First-principles data

When a Cl atom (bonded to Si, and to Hf of the surface) of intact adsorbed SiMe3Cl on F-terminated amorphous HfO2 (6.7 F nm⁻²) (coverage 0.84 per nm²) is calculated with r2SCAN on r2SCAN+rVV10 geometries (remark: one small patch, and a learned potential made the glass; the surface is metastable, as it has a lower form), the Q_Bader of Cl (ground state) is -0.77 e, the Cl Bader charge (core-hole state, incl. hole charge) is -0.01 e and the increase in the adsorbate's Bader electron population with the core hole (an overestimate of the charge transfer) is 0.10.
We ran r2SCAN on r2SCAN+rVV10 geometries on a Cl atom (in Cl2MoO2; bonded to Mo; one of 2 alike) of reacted MoO2Cl2 (turned into Cl2FMoO2 (with F from the slab, on F and Ga)) on GaN(10-10), with one F on each top Ga and one H on each top N (coverage 1.01 per nm²) (remark: other products may be lower) and found that its Q_Bader of Cl (ground state) is -0.52 e, its Cl Bader charge (core-hole state, incl. hole charge) is 0.10 e, its increase in the adsorbate's Bader electron population with the core hole (an overestimate of the charge transfer) is 0.18 and its range (max − min) of Cl 2p3/2 shifts over like atoms in the initial-state approximation is 0.16 eV.